Simulation summary

(0001)-oriented α-Al2O3 with a hydroxylated surface (15.3 bridging OH sites/nm²), band of the bend of OH bonded to two Al and Zn (the 3rd highest in wavenumber of 3 such; 2 modes per cell) at the reacting site after the step O-SiMe3* + ZnEt2 → O-ZnEt* + SiMe3Et (earlier: SiMe3(NMe2) binds at O-H and loses NMe2 as HNMe2), cell area 1.4 nm²
functional: rev-vdW-DF2
remark: not checked against measurements; the product may have lower forms
infrared intensity (per cell, field normal to the surface): 67 km/mol

hydroxylated α-cristobalite SiO2(101) (single silanols, 4.9 OH/nm²), band of the bend of CH bonded to two C and Ru (mixed with the C-C stretch of CH bonded to two C and Ru; the 4th highest in wavenumber of 5 such; one mode per cell) at the reacting site before the step O-Ru(C5H5)* + H2O → O-Ru(OH)* + CpH (earlier: RuCp2 binds at O-H and loses Cp as CpH), cell area 1.6 nm²
functional: GGA-PBEsol
remark: not checked against measurements; rough, from few k-points
infrared intensity (per cell, summed over both in-plane directions): 8.1 km/mol

Si(110) surface with all other sites capped by H, band of the Si-H stretch of SiH bonded to Ge and two Si (one mode per cell) at the reacting site after the step AsH3(g) → AsH2* + H* (at two bonded surface atoms (bare Ge and bare Ge)), cell area 1.3 nm²
functional: GGA-PBEsol
remark: not checked against measurements; the product may have lower forms
infrared intensity (per cell, field normal to the surface): 5.6 km/mol

bare SnO2(110) in the rutile structure, band of the symmetric Hf-O stretch of O bonded to Hf and two Sn (mixed with the skeletal bend at Sn bonded to six O; one mode per cell) at the reacting site after the step HfCl4 → HfCl3* + Cl*, cell area 1.3 nm²
functional: GGA-PBEsol
remark: not checked against measurements; the product may have lower forms
infrared intensity (per cell, field normal to the surface): 63 km/mol

4H-SiC(0001), with one OH on each top Si atom, band of the O-H stretch of hydrogen-bonded OH bonded to Si (7 modes per cell) at the reacting site before the step O-H* + Hf(NMe2)4 → O-Hf(NMe2)3* + HNMe2, 1.0 nm² cell
functional: r²SCAN+rVV10
remark: not checked against measurements; an idealized termination
infrared intensity (per cell, field normal to the surface): 78 km/mol

clean Ir(111), band of the antisymmetric N-C stretch of CH3 bonded to N (mixed with the rock of CH3 bonded to N; the lower in wavenumber of 2 such; 3 modes per cell) at the reacting site after the step Hf(NMe2)4 → Hf(NMe2)3* + NMe2*, cell area 1.0 nm²
functional: r²SCAN+rVV10
remark: not checked against measurements; the product may have lower forms
infrared intensity (per cell, field normal to the surface): 0.2 km/mol

TiN(111) with 1 ML O in the next-layer N positions and H on one third of the O, band of the O-H stretch of OH bonded to three Ti (4 modes per cell), cell area 0.9 nm²
functional: rev-vdW-DF2
remark: not checked against measurements; an idealized termination
infrared intensity (per cell, field normal to the surface): 140 km/mol

bare Ru(0001), band of the Si-C stretch of CH3 bonded to Si (one mode per cell) at the reacting site before the step SiMe3* → SiMe2* + Me* (earlier: SiMe3(NMe2) dissociates at its bond to NMe2), 1.0 nm² cell
functional: GGA-PBEsol
remark: not checked against measurements
infrared intensity (per cell, field normal to the surface): 1.6 km/mol

H-passivated Ge(100)-2×1 surface made up of H–Ge–Ge–H dimers, band of the C-H stretch of CH2 bonded to C and N (the higher in wavenumber of 2 such; one mode per cell) at the reacting site after the step Ge-H* + Hf(NEtMe)4 → Ge-NEtMe* + HfH(NEtMe)3, cell area 1.3 nm²
functional: GGA-PBEsol
remark: not checked against measurements; the product may have lower forms; rough, from few k-points
infrared intensity (per cell, summed over both in-plane directions): 14 km/mol

(10-10) face of AlN whose topmost Al atoms each carry one NH2 and whose topmost N atoms each carry one H, band of the wag of NH2 bonded to Al (mixed with the bend of NH bonded to Al and Mo; the lower in wavenumber of 2 such; one mode per cell) at the reacting site after the step N-H* + MoO2Cl2 → N-MoO2Cl* + HCl, cell area 0.9 nm²
functional: rev-vdW-DF2
remark: not checked against measurements; the product may have lower forms; less sure, as it couples to atoms that were held
infrared intensity (per cell, field normal to the surface): 0.0 km/mol

amorphous InGaZnO4 with 6.9 OH per nm², band of the bend of OH bonded to Ga and Mo (one mode per cell) at the reacting site before the step O-MoO2Cl* + H2O → O-MoO2(OH)* + HCl (earlier: MoO2Cl2 binds at O-H and loses Cl as HCl), 1.2 nm² cell
functional: rev-vdW-DF2
remark: not checked against measurements; one small patch, and a learned potential made the glass
infrared intensity (per cell, field normal to the surface): 2.1 km/mol

bare Mo(110), band of the wag of CH2 bonded to two Mo and N (mixed with the rock of CH3 bonded to N; one mode per cell) at the reacting site after the step NMe2* → MeN=CH2* + H* (earlier: NMe2 is adsorbed alone), 1.1 nm² cell
functional: GGA-PBEsol
remark: not checked against measurements; the product may have lower forms
infrared intensity (per cell, field normal to the surface): 0.1 km/mol

clean Al(111), band of the antisymmetric C-H stretch of CH3 bonded to N (4 modes per cell) at the reacting site before the step SiMe3* → SiMe2* + Me* (earlier: SiMe3(NMe2) dissociates at its bond to NMe2), cell area 1.1 nm²
functional: GGA-PBEsol
remark: not checked against measurements
infrared intensity (per cell, field normal to the surface): 11 km/mol

β-Si3N4(0001) with surface densities of 6.0 nm⁻² for NH2 and 6.0 nm⁻² for NH, band of the antisymmetric N-C stretch of CH3 bonded to N (one mode per cell) at the reacting site after the step N-H* + SiMe2(NMe2)2 → N-SiMe2(NMe2)* + HNMe2, cell area 1.5 nm²
functional: rev-vdW-DF2
remark: not checked against measurements; the product may have lower forms
infrared intensity (per cell, field normal to the surface): 3.6 km/mol